Simulation summary

Within HSE06 ΔSCF on r2SCAN+rVV10 geometries, a surface Hf atom (bonded to 6 O, and to As of the adsorbate; 1.1 Å below the adsorbate-free surface's top heavy atom) beside intact adsorbed AsH3 on HfO2(-111) (monoclinic, clean surface) (adsorbate coverage of 0.76 per nm²) (remark: its lab check passed, but had no case like this; its calibration, in a metal, may not carry over; less sure for a transition metal in a compound) is found to have a binding energy Eb of the hafnium 4f7/2 level with respect to the vacuum level of the surface without adsorbates (calibrated to one measured line) of 21.75 eV.